LDA run on polar orthorhombic (Pca21) HfO2 with Ca on 6.25% of the cation sites and compensating vacancies on 3.12% of the O sites, (111) film with εxx = εyy = -2% in the film plane, one Hf30Ca2O62 SQS supercell, all polar units switched together via the tetragonal phase (remark: not checked against measurements; the tetragonal structure is distorted) finished: polarisation switching barrier = 53.0 meV per formula unit, energy difference between the reversed and initial states at fixed dopant positions = 46.1 meV per formula unit, ferroelectric polarization Ps along c, half of the total reversal 2P_s = 49.4 μC/cm²
HSE06 on r²SCAN+rVV10 geometries run on polar orthorhombic (Pca21) HfO2 with Al on 12.5% of the cation sites and compensating vacancies on 3.12% of the O sites, (001)-oriented film at 0% epitaxial strain, biaxial, one Hf28Al4O62 special quasirandom structure, uniform switching through the Pbcm phase, oxygen ions passing through the cation planes (remark: not checked against measurements; a more distorted form of the stress-free polar phase is lower) finished: polarisation switching barrier = 216.3 meV per formula unit